## Y2AgZn7 [P-4m2]
DFT (r2SCAN) results
enthalpy of formation: -0.32 eV/atom

## C11H16N2O6Zn [P1]
r²SCAN+rVV10 results
stiffness matrix element C11: 39.7 GPa
stiffness matrix element C12: 19.5 GPa
stiffness matrix element C13: 25.6 GPa
stiffness matrix element C22: 32.5 GPa
stiffness matrix element C23: 20.4 GPa
stiffness matrix element C33: 118 GPa

## Rb2KPaCl8 [P2/m]
r²SCAN+rVV10 results
volume per atom: 33.9 Å3/atom

## Li2CuNiF6 [P21/c]
hybrid DFT (HSE06) results
calculated bandgap: 4.54 eV

## TiMoRh6 [P4/mmm]
DFT (r2SCAN) results
imaginary part of the interband dielectric function at 0.5 eV: 28
imaginary part of the interband dielectric function at 0.75 eV: 43
imaginary part of the interband dielectric function at 1 eV: 69
imaginary part of the interband dielectric function at 1.25 eV: 66
imaginary part of the interband dielectric function at 1.5 eV: 62
imaginary part of the interband dielectric function at 2 eV: 53

## ZnMn2O4 (zinc manganese oxide) [I41/a]
r²SCAN+U results
stiffness matrix element C16: -0.4 GPa

## NaAgF6 [R-3]
DFT (r2SCAN) results
enthalpy of formation: -1.44 eV/atom

## K3Sc2USe6 [C2/m]
r²SCAN+rVV10 results
avg. Bader charge (K): 0.79 e
avg. Bader charge (Sc): 1.81 e
avg. Bader charge (U): 1.86 e
avg. Bader charge (Se): -1.31 e

## Sc2IrAuGa4 [Amm2]
DFT (r2SCAN) results
average interband ε₂ between 800 and 2500 nm: 28

## MnPuO4 [Cmmm]
r²SCAN+U results
volume per atom: 12.3 Å3/atom

## Ru3Rh [Pmm2], 99Ru Mössbauer spectrum
DFT (r2SCAN) results
average Mössbauer isomer shift (IS) referenced to ruthenium metal: 0.00 mm/s

## TaNi5 [F-43m]
DFT (r2SCAN) results
compression modulus: 244 GPa

## Rb4CaPu3O8 [R-3m]
DFT (r2SCAN) results
saturation magnetization: 0.57 T
spin polarization at E_F: 100 %

## C40 TaGe2 [P6422]
DFT (r2SCAN) results
V_zz at the Ta nucleus: 4.94 ×10²¹ V/m²
EFG asymmetry (Ta): 0.56
magnitude of the Ta quadrupole coupling constant: 379 MHz
highest Ta NQR frequency: 78.5 MHz
V_zz at the Ge nucleus: -9.30 ×10²¹ V/m²
EFG asymmetry (Ge): 0.64

## alpha-vanadium hemicarbide
DFT (r2SCAN) results
vanadium 3d occupation number per atom: 3.9
V 3d-band center vs. E_F (occupied states): -2.08 eV
carbon 2p occupation number per atom: 3.4
C 2p-band center vs. E_F (occupied states): -4.24 eV

## Ba (elemental barium) [Cmcm]
DFT (r2SCAN) results
barium 5p occupation number per atom: 6.0
Ba 5p-band center vs. E_F (occupied states): -14.73 eV

## CaMgGe2O6 [C2/c]
DFT (r2SCAN) results
stiffness matrix element C46: 8.3 GPa

## InSbS3 [Pnma]
r²SCAN+SOC results
SOC-induced valence-band spin splitting: 0.00 meV
valence-band linear Rashba/Dresselhaus spin-splitting coefficient: 0.00 eV Å
spin splitting of the conduction band: 0.00 meV
conduction band spin splitting parameter α_c: 0.00 eV Å

## Y2In5Sn [Pbam]
DFT (r2SCAN) results
density of states at the Fermi energy including spin-orbit interaction: 0.33 per eV per atom

## C6H6ClN3O2 [Pc]
r²SCAN+rVV10 shifted to the HSE06 gap results
refractive index at 589 nm in a direction 32° from the a axis: 1.51
principal refractive index at 589 nm (axis inclined 38° to c): 1.90
refractive index along the b axis at 589 nm: 2.02

## FeGe2O4 [Imma]
r²SCAN+U results
minimum germanium–oxygen bond distance d_min: 1.85 angstrom
minimum iron–oxygen bond distance d_min: 2.03 angstrom

## HgGaAlS4 [I-4]
DFT (r2SCAN) results
valence-band hole effective mass within the ab plane: 2.0 m_0
effective hole mass along the crystallographic c axis: 1.6 m_0

## BaSr2RuO5 [Immm]
DFT (r2SCAN) results
magnetic moment per atom: 0.00 μB per atom

## MgZr5In6 [C2/m]
DFT (r2SCAN) results
volume per atom: 21.8 Å3/atom